DFT results

Al5W in P6322 was studied in LAK (remark: not checked against measurements), where its product ρλ of resistivity and mean free path (constant mean free path, along a) equals 22.5 ×10⁻¹⁶ Ω m², its product ρλ of resistivity and mean free path (constant mean free path, along c) equals 28.7 ×10⁻¹⁶ Ω m² and its product ρλ of resistivity and mean free path (constant mean free path, averaged over directions) equals 24.2 ×10⁻¹⁶ Ω m².
a vacuum-separated ZrO<sub>2</sub> (100) slab containing 6 cation planes and constructed from the antipolar orthorhombic structure (space group Pbca) (top and bottom surfaces each with 2 H<sub>2</sub>O added per 27 Å², Miller indices of the 10.1 × 5.3 × 5.1 Å cell) was studied in r2SCAN on r2SCAN+rVV10 geometries (remark: the same calculation in r2SCAN+rVV10 missed its lab check), where its surface energy (mean of both faces, relative to the crystal and free H2O at 0 K) equals -0.1 J/m2 and its energy change from the bare film (per H2O taken up, negative if favorable) equals -1.682 eV.